With r2SCAN+U with independent particles and r2SCAN+U's gap, where absorption reaches 1 per μm, we obtain for YCu2O4 in C2/c (remark: by direct transitions alone, 0.07 eV above the indirect gap) a threshold energy hν for an absorption coefficient of 1 per micron of 0.85 eV.
Calculations on InAlTe2IBr in P3m1 with r2SCAN+rVV10 with independent particles and HSE06's gap, where absorption reaches 1 per μm (remark: by direct transitions alone, 0.43 eV above the indirect gap) yield a threshold energy hν for an absorption coefficient of 1 per micron of 2.50 eV.
Calculations on GeAsH in P3m1 with r2SCAN+rVV10 with independent particles and HSE06's gap, where absorption reaches 1 per μm (remark: by direct transitions alone, 0.28 eV above the indirect gap) yield a threshold energy hν for an absorption coefficient of 1 per micron of 2.51 eV.
With r2SCAN with independent particles and HSE06's gap, where absorption reaches 1 per μm, we obtain for rutile titanium dioxide (remark: 0.49 eV above the gap) a threshold energy hν for an absorption coefficient of 1 per micron of 3.93 eV.
With r2SCAN with independent particles and G0W0's gap, where absorption reaches 1 per μm, we obtain for BaWS4 in I41/a (gap: G0W0, wavelength: 589, thickness: 500) (remark: by direct transitions alone, 0.09 eV above the indirect gap) a threshold energy hν for an absorption coefficient of 1 per micron of 2.90 eV.
With r2SCAN with independent particles and PBE0's gap, where absorption reaches 1 per μm, we obtain for SrAcGaTiO6 in F-43m (gap: own, wavelength: 266, thickness: 500) (remark: by direct transitions alone, 0.09 eV above the indirect gap) a threshold energy hν for an absorption coefficient of 1 per micron of 5.71 eV.
With r2SCAN+U with independent particles and HSE06's gap, where absorption reaches 1 per μm, we obtain for LuMgFeO4 in R3m (gap: HSE06, wavelength: 193, thickness: 500) a threshold energy hν for an absorption coefficient of 1 per micron of 3.03 eV.
With r2SCAN+D4 with independent particles and HSE06's gap, where absorption reaches 1 per μm, we obtain for GeS (germanium monosulfide) in R-3m (remark: by direct transitions alone, 0.59 eV above the indirect gap) a threshold energy hν for an absorption coefficient of 1 per micron of 1.06 eV.
With r2SCAN with independent particles and HSE06's gap, where absorption reaches 1 per μm, we obtain for Si3F10 in P21 (remark: by direct transitions alone, 0.05 eV above the indirect gap) a threshold energy hν for an absorption coefficient of 1 per micron of 4.03 eV.
Calculations on GaGeSe in R-3m with r2SCAN+D4 with independent particles and HSE06's gap, where absorption reaches 1 per μm yield a threshold energy hν for an absorption coefficient of 1 per micron of 1.12 eV.
With r2SCAN with independent particles and HSE06's gap, where absorption reaches 1 per μm, we obtain for Tl4CdNb2O8 in P-4 (remark: by direct transitions alone, 0.23 eV above the indirect gap) a threshold energy hν for an absorption coefficient of 1 per micron of 2.95 eV.
With r2SCAN with independent particles and HSE06's gap, where absorption reaches 1 per μm, we obtain for K5V10O27F in Pm (gap: HSE06, wavelength: 589, thickness: 500) a threshold energy hν for an absorption coefficient of 1 per micron of 3.49 eV.
With r2SCAN+U with independent particles and r2SCAN+U's gap, where absorption reaches 1 per μm, we obtain for MnFe2CrO6 in P1 (remark: by direct transitions alone, 0.24 eV above the indirect gap) a threshold energy hν for an absorption coefficient of 1 per micron of 0.98 eV.
With r2SCAN+U with independent particles and r2SCAN+U's gap, where absorption reaches 1 per μm, we obtain for CuFeO2 (cuprous ferrite) in I-4m2 a threshold energy hν for an absorption coefficient of 1 per micron of 1.58 eV.
With r2SCAN+U with independent particles and r2SCAN+U's gap, where absorption reaches 1 per μm, we obtain for Cr3Rh2O12 in R-3 a threshold energy hν for an absorption coefficient of 1 per micron of 1.15 eV.
Calculations on LiVS2 (lithium vanadium disulfide) in P63/mmc with r2SCAN+rVV10 with independent particles and HSE06's gap, where absorption reaches 1 per μm (remark: by direct transitions alone, 0.05 eV above the indirect gap) yield a threshold energy hν for an absorption coefficient of 1 per micron of 1.64 eV.
With r2SCAN+U with independent particles and G0W0's gap, where absorption reaches 1 per μm, we obtain for trirutile Cr2MoO6 (gap: G0W0, wavelength: 589, thickness: 500) (remark: by direct transitions alone, 0.41 eV above the indirect gap) a threshold energy hν for an absorption coefficient of 1 per micron of 1.60 eV.
Calculations on Ga3B17N18 in Amm2 with r2SCAN with independent particles and HSE06's gap, where absorption reaches 1 per μm (remark: by direct transitions alone, 0.06 eV above the indirect gap) yield a threshold energy hν for an absorption coefficient of 1 per micron of 3.43 eV.
With r2SCAN+U with independent particles and HSE06's gap, where absorption reaches 1 per μm, we obtain for LiPdCrO4 in P4122 (gap: HSE06, wavelength: 589, thickness: 200) a threshold energy hν for an absorption coefficient of 1 per micron of 2.90 eV.
With r2SCAN+rVV10 with independent particles and HSE06's gap, where absorption reaches 1 per μm, we obtain for InS (indium monosulfide) in P63mc a threshold energy hν for an absorption coefficient of 1 per micron of 1.65 eV.
With an independent-particle absorption spectrum (r2SCAN, shifted to HSE06's gap), we obtain for Cs8KYZr3Sb8 in C2 a threshold energy hν for an absorption coefficient of 1 per micron of 1.21 eV, a Δn(ω→0) in the IPA of 0.605, a spread of the absorption onset energy E_onset between polarisations of 0.53 eV, a zero-frequency IPA refractive index n(0) of 2.61, an independent-particle electronic dielectric constant of 6.83 and a theoretical maximum solar cell efficiency for a film 100 nm thick of 23.8 %.
Calculations on Hf8O15 in Imm2 with r2SCAN with independent particles and G0W0's gap, where absorption reaches 1 per μm (remark: by direct transitions alone, 0.04 eV above the indirect gap) yield a threshold energy hν for an absorption coefficient of 1 per micron of 2.80 eV.
Calculations on KB3S5 in C2 (gap: HSE06, wavelength: 589, thickness: 500) with r2SCAN with independent particles and HSE06's gap, where absorption reaches 1 per μm (remark: by direct transitions alone, 0.09 eV above the indirect gap) yield a threshold energy hν for an absorption coefficient of 1 per micron of 3.41 eV.
With r2SCAN with independent particles and HSE06's gap, where absorption reaches 1 per μm, we obtain for Cs2LiTaO4 in Pca21 (gap: HSE06, wavelength: 470, thickness: 500) (remark: 0.62 eV above the gap) a threshold energy hν for an absorption coefficient of 1 per micron of 6.53 eV.